DFT results

Formula, Space group, System, Method, Remark, Result
Sn5SiGe6, P1, "Bi substituting for Sn (next to 3 Ge and 1 Sn), sublattice concentration 1/10", r²SCAN+SOC, -, density of states within about 0.4 eV of the Fermi level 0.161 states/eV per atom
K2CaCdSb2, P-4m2, "Sn substituting for Sb, sublattice concentration 1/8", BLYP, doubtful, computed widest gap near the Fermi level 0.285 eV
MgPd2Ga, Fm-3m, -, DFT-HSE06, -, density of states within about 0.2 eV of the Fermi level 0.311 states/eV per atom; mean Fermi velocity 11.02 10⁵ m/s
scheelite lutetium niobate (0 0 1) surface, -, film thickness 10.7 Å, HISS, -, computed smallest direct gap 6.134 eV
AuAgCuIn (11-20) surface, P3m1, film thickness 6.0 Å, DFT-r2SCAN, -, mean distance to the nearest neighbour 2.584 Å; distance between the film's outermost nuclei 5.398 Å; shortest distance between two atoms 2.450 Å
Mn3NiSe6, R-3, -, MACE-MPA-0 (machine-learned potential), -, volume 20 Å³/atom
Sc3Ru4In, C2/m, -, DFT-PBEsol, -, volume 16 Å³/atom
Hf2Zr7, P-62m, -, WC, doubtful: it includes the strain energy of another functional's geometry, energy of formation 0.0 eV/atom
La2ScZn (1 1 0) surface, P4mm, film thickness 10.0 Å, N12-SX, -, computed band gap 0.0 eV
Mn2FeCo5B4, Cm, "neutral Co-site vacancy (site 2 of 5), periodic cell with 36 atoms", PBEsol+DMFT, -, largest lasting moment of a d shell in the paramagnet 1.549 μB; largest instantaneous moment of a d shell 2.414 μB
Ag2GeS2Te (0 1 0) surface, Imm2, film thickness 5.9 Å, vdW-DF2, -, ionization energy 5.4 eV
Ti3NbGe5Si3, P2, "neutral Ge vacancy (next to 8 Ge, 2 Nb, 1 Si and 3 Ti), 36-atom cell", DFT-r2SCAN, -, mean outward shift of the defect site's first shell of neighbours -0.062 Å; largest shift of a host atom 0.228 Å